Within r2SCAN+D3(BJ)+SOC, Ta2HfCN2 (space group #107) is found to have a ΔHf of -1.26 eV per atom.

MoZr5 (space group #12) was studied in PBEsol, where its electronic DOS in a window of about ±0.2 eV centered on the Fermi energy equals 1.299 states/eV per atom.

Within rMS-RPBEl, BaCu2Al (space group C2/m) (remark: doubtful: the k-mesh, or the interpolation on it, may be too coarse) is found to have an electronic DOS in a window of about ±0.4 eV centered on the Fermi energy of 0.604 states/eV per atom.

Within SevenNet-0 (machine-learned potential), Al4CaSrO8 (space group #6) is found to have a Voigt–Reuss–Hill shear modulus of 73.88 GPa, a Hill-averaged Young's modulus of 188.2 GPa, a highest phonon frequency at q = 0 for the cell used in the calculation of 670.8 cm⁻¹, an enthalpy of mixing ΔH_mix from the P21/m end members CaAl2O4 and SrAl2O4 of 6.749 meV per atom, a ν (Hill average) of 0.274 and a polycrystalline P-wave velocity of 7.806 km/s.

Within PBEsol, KNa2PO3S (space group Cm) (-1.5% biaxial strain in the (001) plane, other dimensions held) is found to have a strain energy per atom of 1.674 meV per atom and an average in-plane stress (σxx + σyy)/2 (tensile > 0) of -1.132 GPa.

NiFe2Mn (space group #166) was studied in PBEsol (remark: doubtful), where its net spin moment equals 0.62 Bohr magnetons per atom.

Within r2SCAN+rVV10, 2H-WTe2 (space group P63/mmc) (+1.6% biaxial strain in the (0001) plane) is found to have a wavenumber of the lowest-lying optical phonon at the Brillouin zone centre (negative if imaginary) of 21.39 cm⁻¹.

Ga2In3P2Sb3 (space group #160) was studied in PBEsol, where its second-order elastic constant C44 equals 21.54 GPa, its ν (Hill average) equals 0.304, its empirically estimated Vickers hardness equals 3.422 GPa, its polycrystalline P-wave velocity equals 3.899 km/s, its polycrystalline transverse sound velocity equals 2.068 km/s and its Debye temperature from elastic constants equals 225.2 K.

Within HSE06, Sb2CrO2Se3 (space group #139) is found to have an electronic DOS in a window of about ±0.2 eV centered on the Fermi energy of 0.392 states/eV per atom, a spin polarization near EF of 13.80 % and a largest local magnetic moment (spin contribution) of 3.162 μ_B.

SrRhAl4Si2 (space group P4/mmm) was studied in HSE06 (remark: doubtful: it includes the strain energy of another functional's geometry), where its ΔHf equals -0.62 eV per atom.

RbKLiRhH6 (space group P3m1) was studied in r2SCAN (remark: doubtful: two programs disagree under PBEsol), where its birefringence (ne − no) equals 0.057.

Within HSE06, Nb2GaAl3 (space group R-3m) (at 6 GPa) is found to have a calculated band gap Eg of 0.00 eV.

TlLi3 (space group #225) (-0.5% biaxial strain parallel to (111)) was studied in r2SCAN (remark: without LO-TO splitting), where its maximum zone-center phonon frequency (no LO-TO splitting) equals 353 cm⁻¹.

Bi2MgF8 (space group #12) was studied in rVV10, where its ΔHf equals -2.86 eV per atom.

Within r2SCAN, RhYC2 (space group #38) (uniaxially strained by -2% along [010]) is found to have an electronic DOS in a window of about ±0.2 eV centered on the Fermi energy of 0.178 states/eV per atom, a strain energy per atom of 3.619 meV per atom and a longitudinal stress in uniaxial tension (+) or compression (−) of -4.325 GPa.

CdBe3SeTe3 (space group Amm2) was studied in HSE03, where its calculated smallest valence-to-conduction band gap at the same k-point equals 2.454 eV and its hole effective mass mh* harmonically averaged over directions equals 0.315 mₑ.

Within PBEsol, ordered AgCl0.75Br0.25 (space group #121) (uniaxially strained by +0.75% along [001]) is found to have a V/N of 26.3 A^3/atom.

Within B3LYP, Mg3HgS3Se (space group #160) is found to have a calculated smallest valence-to-conduction band gap at the same k-point of 2.331 eV, a Voigt–Reuss–Hill shear modulus of 20.55 GPa, a Hill-averaged Young's modulus of 54.50 GPa, a second-order elastic constant C11 of 85.24 GPa, a second-order elastic constant C12 of 38.30 GPa and a second-order elastic constant C13 of 32.50 GPa.

Within vdW-DF3-opt2, HgAlSI (space group P3m1) is found to have a hole effective mass mh* harmonically averaged over directions of 0.544 mₑ.

Within PBEsol, NbTaSnO6 (space group #8) (-0.5% biaxial strain parallel to (001)) is found to have a wavenumber of the lowest-lying optical phonon at the Brillouin zone centre (negative if imaginary) of -61.87 cm⁻¹.

Within r2SCAN, Sc3NiIn2 (space group P4/mmm) is found to have an electronic DOS in a window of about ±0.2 eV centered on the Fermi energy of 0.525 states/eV per atom, a spin polarization near EF of 11.62 %, a largest local magnetic moment (spin contribution) of 0.415 μ_B, an orientationally averaged unscreened plasma frequency of 4.286 eV, an intraband plasma energy for polarisation parallel to the basal plane of 4.457 eV and a free-carrier plasma energy in the c direction of 3.923 eV.

ZnPt2TiLa (space group #119) (+0.75% biaxial strain parallel to (100)) was studied in SevenNet-l3i5 (machine-learned potential), where its V/N equals 20.1 A^3/atom.

In3PAsSb (space group #21) was studied in r2SCAN, where its V/N equals 29.6 A^3/atom.

Within QSGW, HfSc2MgO6 (space group #148) is found to have a calculated band gap Eg of 8.19 eV.